DFT results

With DFT (PBEsol), we obtain for diffusion of the Ni self-interstitial along the Σ11 (113)[1-10] symmetric tilt grain boundary in fluorite NiSi2 (remark: not checked against measurements; the defect's lowest form includes an antisite, and might come apart) a segregation energy from the same defect in bulk NiSi2 (negative if bound) of -1.48 eV.
Calculations on diffusion of the Ni self-interstitial along the metastable form of the coincidence interface of Si-terminated NiSi2(111) with N-terminated TiN(111) (matched at 7:12 surface cells, rotated by 10.9°, TiN strained by -2.8% and -2.8%) with r2SCAN meta-GGA (remark: this method missed its lab check; an idealized interface; the defect's lowest form includes an antisite, and might come apart; the clean interface may be only metastable) yield a segregation energy from the same defect in bulk NiSi2 (negative if bound) of -2.05 eV.